crystal  symmetry  case  theory  remark  substitution energy [eV]
H6AlO4I  C2/c  S-on-I substitution, 1 in 4  DFT (PBEsol)  -  2.66
α-Bi  -  substitutional Sr atom, 1 in 32  DFT (r2SCAN)  doubtful  -1.14
Cu3AsTe4  I-42m  Ge-on-As substitution, 1 in 4  DFT (r2SCAN)  -  -0.66
D019 Ti3In  P63/mmc  Bi substituting for In, 1 in 6  PET-MAD-S 1.6 (machine-learned potential)  -  -0.02
Ba2FeTaO6  Fm-3m  Mn-on-Fe substitution, 1 in 4  DFT (PBEsol)  not the ground state  -1.21
ScRuGa3  Pm-3m  Cd-on-Ga substitution (14-fold site), 1 in 18  hybrid DFT (HSE06)  -  0.36
Sr2CrNbO6  C2/m  N substituting for O (5-fold site), 1 in 18  r2SCAN+rVV10  not the ground state; doubtful: it includes the strain energy of another functional's geometry  4.46
LuB2C  Pbam  S-on-C substitution, 1 in 8  r2SCAN+SOC  doubtful: it includes the strain energy of another functional's geometry  2.00